Formula; Space group; Case; Functional; Remark; Result
H-capped Si(110) with H bonded 1:1 to the top-layer Si atoms; -; "F atom (in F2HN, which has no bond to the surface; bonded to N; one of 2 alike) of reacted NF3 (split into F2HN (with H from the slab, with no bond to the surface) and F (on Si)), adsorbed at an areal density of 0.80/nm²"; r²SCAN+rVV10; other products may be lower; "bonded F–N distance 1.41 Å; Δz above the uppermost heavy atom of the adsorbate-free surface 3.2 Å"
a single Ag adatom on Mo(110) under 1.5% of biaxial tension; -; -; r²SCAN+rVV10; this method missed its lab check on metal adatoms; E_ads (vs. isolated atom, negative = bound) -3.061 eV
the reaction Al(CH3O)I* → AlI* + CH3O* on Al-terminated D023-ZrAl3(110); -; -; rev-vdW-DF2; this method missed its lab check; energy barrier for the surface reaction from the adsorbed initial state 0.69 eV
decomposition of adsorbed HI to H and I adatoms on Si-terminated tetragonal-phase WSi2(112) already carrying 14.5 O adatoms per square nanometer; -; periodic surface cell of 1.24 square nanometres; optB88-vdW//rev-vdW-DF2; "the same calculation in rev-vdW-DF2 missed its lab check on clean surfaces' barriers; the layer has a lower arrangement that the search missed; the barrier may be too high, as the path starts above the reactants' lowest state; the surface itself rearranges; the layer rearranges into a higher form than its reference, and a lower one may exist; may include a further rebuilding of the surface; the clean surface's value is doubtful"; transition-state destabilization relative to the clean surface, both energies referenced to the gas (positive = less stable) 2.04 eV
threefold-coordinated Ga atom with one dangling bond and three As neighbours, near the interface between Al2O3 and In0.5Ga0.5As(110); -; 1.2 Å into the In0.5Ga0.5As from interface 1, the upper (110) face of In0.5Ga0.5As against Al2O3, total charge +1, reaction: Ga-H + H in a bond of the channel → bare Ga + H2; HISS + transition-state theory with a kT/h prefactor; "one path at one site in one model; the bonds that change differ from those named; the reactants have a lower arrangement; not checked against measurements"; "log10 of the zero-point-energy-corrected forward reaction frequency in Hz (s⁻¹) at 125 °C 2.5; log10 of the zero-point-energy-corrected forward reaction frequency in Hz (s⁻¹) at 400 °C 7.0"
thermal-mode ALD of TiN, step 1 TiCl4, step 2 N2H4, on the TiN(100) growth surface with both N and Ti in the terminating layer; -; doses: 10 Pa for 2 s then 100 Pa for 10 s, with 5 s purges; a mean-field microkinetic model on r²SCAN+rVV10//rev-vdW-DF2 (worse than guessing on published processes); "this model missed its lab check; the model lacks some of a nitride's states, so a lack of growth may be false; no growth of TiN; that may be false, as this functional puts deposition too far uphill"; "net growth per cycle of nitrogen at a deposition temperature of 100 °C 0.00 atoms/nm²; net growth per cycle of titanium at a deposition temperature of 100 °C 0.00 atoms/nm²; net growth per cycle of nitrogen at a deposition temperature of 200 °C 0.00 atoms/nm²; net growth per cycle of titanium at a deposition temperature of 200 °C 0.00 atoms/nm²; net growth per cycle of nitrogen at a deposition temperature of 300 °C 0.00 atoms/nm²; net growth per cycle of titanium at a deposition temperature of 300 °C 0.00 atoms/nm²"
a Ga vacancy near the interface of SiO2 on the polar faces of Al0.25Ga0.75N; -; 5.8 Å into the Al0.25Ga0.75N from interface 1, the metal face, (0001), of Al0.25Ga0.75N against SiO2, at a site bonded to 4 N; HISS; "one site in one model; the defect moves or rebonds away from this site; includes a wider rearrangement of the stack; not converged with the cell's size; an unsure charge correction; the same calculation in HSE06 missed its lab check"; effective Hubbard correlation energy U of the defect at charge +3 0.97 eV
oxidation of the Si-C linkage of Si(OH)F2-CH2SiH3 (a SiC or SiCO cluster model) by H2O2 in aqueous solution; -; stepwise oxidative pathway, 1 M etchant, 3 added explicit waters; ωB97M-V/SMD//B3LYP-D4; this method missed its lab check; "G_rel of the reactant complex (RC) at 25 °C, with the infinitely separated reactants set to zero 23.0 kJ/mol; free energy of the adduct intermediate relative to the isolated reactants at 25 °C 61.4 kJ/mol; Gibbs free energy of the product complex relative to the separated reactants at 25 °C -295.7 kJ/mol"
Ti_Si substitution at the coincidence-site-lattice interface between tetragonal MoSi2(110) and β-Si3N4(0001); -; solute on an Si site, 1.0 Å from the interface, 0.53 nm²/solute, 3:1 matched surface cells, rotated 29.9°, Si3N4 strained by 3.1%/2.8%; DFT (r2SCAN); "not checked against measurements; an idealized interface, with no sites tried inside the Si3N4"; segregation energy relative to a substitutional site in bulk MoSi2 (negative = favorable segregation) -1.79 eV
gaseous Mn(CF3)(CO)5; -; name: pentacarbonyl(trifluoromethyl)manganese; binary-encounter-Bethe (BEB) theory on Hartree-Fock orbitals with an ωB97M-V threshold; "not checked against measurements; its ionization threshold is unsure"; "total electron-impact ionization cross section at 70 eV 18.2 Å²; total electron-impact ionization cross section at 100 eV 19.4 Å²; total electron-impact ionization cross section at 200 eV 17.7 Å²; total electron-impact ionization cross section at 500 eV 11.6 Å²; total electron-impact ionization cross section at 1000 eV 7.39 Å²"
fluorinated m-HfO2(-111), F areal density 18.3 × 10¹⁴ cm⁻²; -; ligand transfer F* + B(OCH3)3 → OCH3* + BF(OCH3)2, which hands OCH3 to a top Hf atom (originally bonded to 5 F and 3 O), in-plane supercell area: 1.31 nm2; rev-vdW-DF2//r²SCAN+rVV10; "not checked against measurements; the starting site has a lower form; the surface is metastable, as it has a lower form"; "reactant adsorption energy before reaction (negative means binding) -0.64 eV; E_rxn for the most stable form of the surface found, isolated reactants to isolated products -0.34 eV"
additional O atom in a-TiB2; -; mean over configurations, highest saddle point along the easiest infinite (percolating) pathway; DFT (r2SCAN); a learned potential made the glass; "minimum O–host separation 1.52 Å; Nc of O 4"
adsorbate-free (100) surface of Si0.5Ge0.5 with p(2×2)-ordered tilted dimers; -; "Cl atom (bonded to Ta; Cl-Ta 2.31 Å; one of 3 alike) of intact adsorbed TaCl5, adsorbed at an areal density of 0.82/nm²"; r²SCAN+rVV10; "one random arrangement of the alloy; partly dissociated, with a bond stretched by over 18%"; Δz above the uppermost heavy atom of the adsorbate-free surface 2.1 Å
fragmentation of adsorbed Al(C2H5)3Cl into Al(C2H5)2Cl and C2H5 adspecies on Al-terminated Ni2Al3(10-11); -; -; optB88-vdW//rev-vdW-DF2; the same calculation in rev-vdW-DF2 missed its lab check; energy barrier for the surface reaction from the adsorbed initial state 0.37 eV
bilayer of GaSe-type Ga2SSe (S-Ga-Ga-Se from the bottom) on SnS2 in AbC AbbA stacking; -; stacking listed bottom to top, anions in uppercase, layers strained to a common in-plane lattice constant; optB86b-vdW; not checked against measurements; "valence-band maximum (VBM) vs. vacuum above the slab -5.957 eV; conduction band minimum relative to the top vacuum level -5.090 eV"
β-Si3N4(0001) with 6.0 NH2 and 6.0 NH per nm²; -; band of the antisymmetric N-H stretch of weakly hydrogen-bonded NH2 bonded to Si (2 modes per cell) at the reacting site after the step N-H* + HfBr4 → N-HfBr3* + HBr, 1.5 nm² cell; DFT-PBEsol; "such values missed their lab check in r2SCAN+rVV10; the product may have lower forms"; harmonic vibrational frequency (intensity-weighted average) 3483 cm⁻¹
Σ3 (111)[1-10] symmetric tilt grain boundary of CsCl-structured NiAl with substitutional Ta on Al sites; -; 7.04 solutes per nm² of boundary; LAK + Landauer transport; "the same calculation in r2SCAN missed its lab check on pure metals' clean boundaries; may not be converged"; "ΔγGB (specific resistance change from the clean GB) 2 fΩ m²; resistance-area product 2.72 fΩ m²; average probability of electron reflection 74.6 %; Landauer conductance per unit cross-sectional area 0.2741 ×10¹⁵ S/m²"
the reaction HF* → F* + H* on Al/Ru-terminated RuAl(110); -; -; r²SCAN+rVV10//rev-vdW-DF2; "the same calculation in rev-vdW-DF2 missed its lab check; the slab's lower magnetic state isn't used"; "energy barrier for the surface reaction from the adsorbed initial state 0.23 eV; TS energy vs. gas-phase reactant -0.11 eV"
O-vacancy defect near the interface between Al2SiO5 and GaN(0001); -; 2.4 Å into the amorphous Al2SiO5 from interface 1, the Ga face, (0001), of GaN against Al2SiO5, total charge 0, reaction: Si-Si + H2 → Si-H + H-Si; HSE06 + transition-state theory with a kT/h prefactor; "one path at one site in one model; not checked against measurements"; "base-10 logarithm of the reverse rate constant (s⁻¹) including zero-point energy at 125 °C -18.8; base-10 logarithm of the reverse rate constant (s⁻¹) including zero-point energy at 400 °C -5.6"
(101) surface of α-cristobalite SiO2 with 4.9 Q³ silanols per nm²; -; "reaction O-SiHCl2* + H2 → O-SiH2Cl* + HCl (co-reactant's ligand exchange; following O-H* + SiHCl3 → O-SiHCl2* + HCl; the grafted Si is bonded to one O of the surface), computational cell spanning 1.63 nm^2"; r²SCAN+rVV10; -; "saddle-point distance R(H···Cl) of the bond formed in the reaction 1.90 Å; saddle-point distance R(Si···H) of the bond formed in the reaction 1.77 Å; H-H distance at the transition state (a bond that the reaction breaks) 0.84 Å; TS bond length of the scissile Si-Cl bond 2.64 Å; lower bound on the imaginary frequency of the transition state 410 cm⁻¹"
gas-phase dissociative ionization e⁻ + Sc(NMe2)2(OH) → Sc(NMe2)(OH)⁺ + NMe2 + 2 e⁻; -; -; B2GP-PLYP-D3(BJ)//ωB97X-D3(BJ); not checked against measurements; thermochemical threshold at 0 K 9.35 eV
zinc-blende silicon carbide; -; H-C pair (H_i–C_Si), 3C polytype, charge 0, spin 1/2, about C3v symmetry, nucleus: Si with 4 C at 1.88 to 1.90 Å, 2.63 Å from the atom with the most spin, mean of 3 alike; r²SCAN on HSE06 geometries; the isotropic part lacks core polarization; "isotropic ²⁹Si hyperfine parameter A_iso -46.7 MHz; anisotropic part b of the silicon-29 hyperfine interaction (where A∥ = a + 2b) -2.93 MHz"
BiSbTe3; P2/m; Ba on Sb's site, an ordered alloy, with the pure elements as reservoirs; r²SCAN+rVV10 with HSE06 band edges; "an unsure finite-size correction; not checked against measurements"; "formation energy for EF in the middle of the band gap -3.17 eV; most stable charge state with the Fermi level at midgap -1 e"
bare bixbyite In2O3(111); -; "surface O atom (bonded to 3 In, and to Ti of the adsorbate; 0.5 Å below the adsorbate-free surface's top heavy atom; O-In 2.19 to 2.23 Å, O-adsorbate Ti 2.12 Å) beside reacted TiCl4 (split into Cl3Ti (on In and O) and Cl (on In)), coverage 0.56 per nm²"; r²SCAN on r²SCAN+rVV10 geometries; other products may be lower; "net Bader charge of the oxygen atom in the ground state -1.27 e; q_Bader(O) with the core hole (hole charge included) -0.82 e"
m-zirconia; -; N-Cl pair (N_O–Cl_O), charge -1, spin 1/2, on the O site with 4 Zr at a mean 2.21 Å and the O site with 3 Zr at a mean 2.09 Å, about C1 symmetry, nucleus: Zr with 6 O at 2.10 to 2.28 Å and 1 Cl at 2.42 Å, with the most spin; r²SCAN on HSE06 geometries; not checked against measurements; CQ(⁹¹Zr) -22.0 MHz
polar orthorhombic (Pca21) HfO2 with La on 6.25% of the cation sites and V on 6.25% of the cation sites; -; stress-free, one quasi-random Hf28La2V2O64 cell, single domain, axis 1 the long one and 3 along the polarization as counted from fluorite; hybrid DFT (HSE06); not checked against measurements; "31 component of the piezoelectric stress tensor e -1.67 C/m²; 32 component of the piezoelectric stress tensor e -1.24 C/m²; 15 component of the piezoelectric stress tensor e 0.41 C/m²; 24 component of the piezoelectric stress tensor e 0.80 C/m²"
amorphous indium gallium zinc oxide with an atomic ratio of In:Ga:Zn = 3:2:1; -; "O atom (of those within 4 Å) whose 1s level changes most at an O vacancy holding one H (charge -1; with two electrons trapped on metals)"; HSE06 ΔSCF on r²SCAN geometries; "not checked against measurements; a learned potential made the glass; without the cell's charged background, about 0.2 eV higher per unit of positive charge; most sites may ionize in a larger cell; some sites include a lasting rearrangement of the glass; most sites are probably less stable than at charge +1"; "mean O 1s core-level binding-energy shift over 32 sites (relative to the O mean in the defect-free film) -0.33 eV; ΔBE(O 1s) relative to the O mean in the defect-free film (min of 32 sites) -1.07 eV; XPS binding-energy shift of O 1s from the oxygen average in the defect-free film (highest value among 32 sites) 0.79 eV; ΔEB(O 1s) averaged over the 8 sites with a first coordination shell of 2 In and 1 Ga, measured from the mean O value in the film without defects -0.42 eV; average O 1s binding energy shift of the 3 O atoms coordinated by 2 In, 1 Ga and 1 Zn, with respect to the O average in the defect-free film 0.12 eV; average O 1s chemical shift for oxygen bonded to 3 In (4 sites, relative to the mean oxygen binding energy in the defect-free film) -0.90 eV"
indium gallium oxide (amorphous, 3 In per 1 Ga); -; O atom (of those within 4 Å) whose 1s level changes most at an O vacancy (charge +2); r²SCAN with half a core hole; "such values missed their lab check; a learned potential made the glass; some sites aren't minima in HSE06; some sites include a lasting rearrangement of the glass"; "mean of 35 site-resolved O K-edge NEXAFS onsets (threshold of 0.25 Mb, spectra broadened by 1 eV and calibrated to the experimental peak of ZnO) 531.54 eV; O K-edge XANES onset energy (minimum across 35 sites, 0.25 Mb cross-section criterion, 1 eV broadening, energy scale aligned with the measured ZnO peak) 530.55 eV; 35-site maximum of the O K-shell photoabsorption threshold Eth (0.25 Mb crossing, 1 eV smearing, calibrated to the experimental ZnO peak position) 532.52 eV; standard deviation (1σ) of the O K-edge absorption onset over 35 sites 0.48 eV; onset energy of oxygen K-shell absorption (0.25 Mb crossing, 1 eV spectral broadening, calibrated with the measured ZnO peak, average of the 7 atoms with bonds to 2 In and 1 Ga) 531.66 eV; onset energy of oxygen K-shell absorption (0.25 Mb crossing, 1 eV spectral broadening, calibrated with the measured ZnO peak, average of the 6 atoms with bonds to 2 In and 2 Ga) 532.10 eV"
bare rutile SnO2(110); -; ordered monolayer of the thiol C7H8S (R-SH → RS* + H*, R = benzyl, H* on a surface anion), 3.11 molecules per nm², 2 per cell; rev-vdW-DF2; "this kind of calculation missed its lab check; sensitive to the slab's thickness"; coating thickness t (highest atom of the surface before coating to highest atom of the monolayer, H ignored) 4.8 Å
diamond-cubic germanium; Fd-3m; C-As pair (C_Ge–As_Ge), spin state with total moment 1 μB for defect charge 0 and 0 μB for defect charge -1; HISS; the pair isn't bound at some charges; "generalized coordinate change ΔQ, charge states 0/-1 1.52 amu^½ Å; max. atomic displacement, 0/-1 0.14 Å"
amorphous Si-O-C network in which 9% of the atoms are C and none are H (model stoichiometry Si42C10O64); -; reaction Si-C + H2S → Si-SH + H-C of one molecule with one Si-C bond, at one 1.89 Å bond picked as typical, with the attacked Si bonded to 2 O and 2 C, and the leaving C to 4 Si at angles of 82°, 112° and 120° to the bond, with the molecule beside it, before it reacts; r²SCAN+rVV10; the glass is a bond-switching model; "d(Si–C) between the attacked and leaving atoms 1.89 Å; r(Si_attacked–S_molecule) 5.67 Å; r(S_mol···H_transferred) 1.34 Å; C(leaving)–H(transferred) distance 6.04 Å"
short-circuited HfN(110)/Hf0.5Zr0.5O2(001)/HfN(110) capacitor with a ferroelectric Pca2_1 film; -; 8 cation planes thick, ordered alloy, rock-salt HfN strained to fit the film, abrupt single-domain model, polarization counted from cubic fluorite, at the interface that the polarization points toward; r²SCAN+rVV10; "not checked against measurements; the electrode is strained by up to 5.1%; the film reconstructed here"; "density of atomic contacts across the interface between film-side Hf and electrode-side N 2.5 per nm²; shortest distance from a film hafnium atom to an electrode nitrogen atom 2.32 Å; mean interfacial bond length between film Hf and electrode N 2.34 Å; density of atomic contacts across the interface between film-side Zr and electrode-side Hf 15.1 per nm²; shortest distance from a film zirconium atom to an electrode hafnium atom 2.94 Å; mean interfacial bond length between film Zr and electrode Hf 3.30 Å"